DFT results

Compound	Method	Calculated band gap [eV]
langasite-type Sr3Ga3TaSi2O14	HSE06 hybrid DFT	5.82